| formula | system | theory | closest bonding distance of adsorbate O to surface Ti [Å] |
|---|---|---|---|
| Si(OEt)4 adsorbed on bare TiN(100) | molecular adsorbate, areal density 0.86 nm⁻² | rev-vdW-DF2 | 2.12 |